Computed values

With rev-vdW-DF2, we obtain for Sn2Pb2Se3S (space group I4/mmm, #139) (remark: doubtful: it includes the strain energy of another functional's geometry) an enthalpy of mixing ΔH_mix from the Pmm2 end members PbSnS2 and PbSnSe2 of 4.444 meV atom⁻¹.